First-principles data

At the LAK on r2SCAN geometries level, a Ga atom (bonded to 4 O; 3.01 Å from the defect) at an O vacancy holding two H (charge 0; as two H on metals; the missing O was bonded to 3 Ga; nearest metals Ga at 1.7 Å, Ga at 1.9 Å, Ga at 2.1 Å, Zn at 2.9 Å and Ga at 3.0 Å) in amorphous Ga-Zn oxide (Ga:Zn = 5:1) (remark: such values missed their lab check; a learned potential made the glass) shows a ⁷¹Ga C_Q of 17.1 MHz.